At the r2SCAN+rVV10 level, Sc$_3$Zr (Pmmn) (remark: doubtful: it includes the strain energy of another functional's geometry) shows an E$_f$ of 0.00 eV/atom.

At the HSE06 hybrid DFT level, ZrAg$_5$ (P4/mmm) shows a computed energy band gap of 0.00 eV.

According to r2SCAN meta-GGA, the (010) surface of BaLaAgS3 (P21/m) (8.5 Å film) has an electron affinity of 2.50 eV.

According to DFT (PBEsol), a (110) film of PtAl (about 9 Å thick, with Ga for the outermost Al) has an average nearest-neighbor distance ⟨d$_{NN}$⟩ of 2.575 angstrom, a thickness t measured between outermost atomic centres of 6.751 angstrom and a separation between a replacement atom and the closest atom in the rest of the thin film of 2.666 angstrom.